DFT results

With PBEsol, we obtain for AgCuIn2Te2S2 in Fmm2, #42 an enthalpy of mixing ΔH_mix from the I-42m end members AgCuIn2S4 and AgCuIn2Te4 of 39.17 meV per atom.